Computed values

At the HSE06 level, Ga₃In₂O₆N (R3m) shows a computed direct band gap of 2.37 eV and a computed SOC-corrected band gap of 2.36 eV.

At the r2SCANh level, Ga₂SeS₂ (Imm2) shows a computed direct band gap of 1.90 eV, a mass density of 4.10 g/cm3 and a formation energy with respect to competing phases of 15 meV/atom.